Calculated properties

Crystal, Space group, Case, Functional, Remark, Quadrupole coupling eQVzz/h of ¹¹B [MHz], Net spin on the atom (in its Voronoi cell) [electrons]
h-BN, P63/mmc, "N on B's site next to N on B's site, at the measured lattice, charge -1, spin 1/2, about C1 symmetry, nucleus: B with 3 N at 1.46 to 1.49 Å, 2.5 Å from the atom with the most spin", r2SCAN on HSE06 geometries, "a lower, rearranged state exists", 2.92, 0.016